crystal; space group; case; theory; remark; theoretical band gap [eV]; measured
Tl2ZnF4; I4/mmm; on the lattice of K2ZnF4; B3PW91; -; 4.96; -
CSbO3; R-3m, No. 166; -; DFT (LDA); -; 1.60; -
MgSiAsP; I212121; -; MS2; -; 1.61; -
InAl3P2As2; P-4m2, No. 115; uniaxially strained by +1% along [110]; DFT-HSE06; -; 2.01; -
ScSbSe3; P21/m, No. 11; -; HSEsol; -; 1.07; -
Ga2O3; R-3; on the lattice of Al2O3; evGW@r2SCAN; -; 7.15; unstrained Ga2O3 (C2/m): band gap 4.8 eV
Br2ICl; C2/m, No. 12; -; HSE06+D3(BJ); doubtful: it relaxed to a cell whose proportions differ from the given one's by over 8%; 2.08; -
GeAsSe; Pnna, No. 52; uniaxially strained by +0.75% along [010]; rVV10; -; 1.05; -
intermetallic CaZnBi; I4/mmm, No. 139; -; DFT-HSE06; -; 0.00; -
RbKBr2F2; Cmcm, No. 63; biaxially strained by +3% in the (100) plane, cell otherwise fixed; optB86b-vdW; -; 1.96; -
zirconium palladium aluminum germanide (Zr3PdAl3Ge2); P-62m, No. 189; -; HSE12s; -; 0.00; -
intermetallic Au2Ag2In; C2/m, No. 12; -; DFT-PBEsol; -; 0.00; -
rubidium sodium indium bromide (RbNaIn2Br4); P2/m, No. 10; at the lattice parameters of KNaIn2Br4; DFT-HSE06; -; 2.96; -
manganese mercury chloride (MnHgCl2); C2/m, No. 12; +2.4% biaxial strain parallel to (010); DFT-HSE06; doubtful: it relaxed to a cell whose proportions differ from the given one's by over 8%; 2.68; -
beta-molybdenum monoboride; -; +1.2% biaxial strain parallel to (100); DFT-HSE06; -; 0.00; unstrained MoB (β, Cmcm): band gap 0 eV (metallic, no gap)
AgCuMgSnTe4; I-4, No. 82; uniaxially strained by -2% along [001]; B3PW91; -; 1.11; -